Calculated properties

Within r²SCAN, AlO [Imm2, no. 44] (-3% biaxial strain in the (010) plane, other dimensions held) is found to have a directional harmonic mean hole mass ⟨1/mh*⟩⁻¹ of 1.153 m0, a strain energy of 27.46 meV/atom and a mean in-plane stress (negative in compression) of -10.35 GPa.
Al2F8Hf [C2/m, no. 12] (-2% biaxial strain in the (010) plane) was studied in GLLB-SC (remark: doubtful), where its directional harmonic mean hole mass ⟨1/mh*⟩⁻¹ equals 2.969 m0.
Ac2SeTeCl2 [P-3m1] was studied in TASK, where its directional harmonic mean hole mass ⟨1/mh*⟩⁻¹ equals 0.437 m0.
Within r2SCAN+D3(BJ), C26H34N4 [P-1, no. 2] (at 3 GPa) (remark: doubtful: the cell isn't fully relaxed) is found to have a directional harmonic mean hole mass ⟨1/mh*⟩⁻¹ of 1.125 m0.
Within HSE06, tetragonal KNbO3 (-1% biaxial strain in the (110) plane) (remark: doubtful) is found to have a directional harmonic mean hole mass ⟨1/mh*⟩⁻¹ of 1.400 m0.
Within vdW-DF2, Cl6CoInMg [P312, no. 149] is found to have a directional harmonic mean hole mass ⟨1/mh*⟩⁻¹ of 0.476 m0.
Within r²SCAN, Li2MoS4 [Fd-3m, no. 227] is found to have a directional harmonic mean hole mass ⟨1/mh*⟩⁻¹ of 0.633 m0.
Within LDA, cubic NbO6Pb2Sc is found to have a directional harmonic mean hole mass ⟨1/mh*⟩⁻¹ of 0.425 m0.
sulvanite-type Cu3NbS4 was studied in revTPSS, where its directional harmonic mean hole mass ⟨1/mh*⟩⁻¹ equals 0.803 m0.
LiNaS2Zn [P3m1, no. 156] (-0.75% biaxial strain in the (0001) plane) was studied in TASK, where its directional harmonic mean hole mass ⟨1/mh*⟩⁻¹ equals 0.959 m0.
GaN8Sc7 [R-3m, no. 166] was studied in r²SCAN, where its directional harmonic mean hole mass ⟨1/mh*⟩⁻¹ equals 0.555 m0.
CdI2-type S2Si [P-3m1, no. 164] (at 4 GPa) was studied in r2SCAN-L, where its directional harmonic mean hole mass ⟨1/mh*⟩⁻¹ equals 0.583 m0.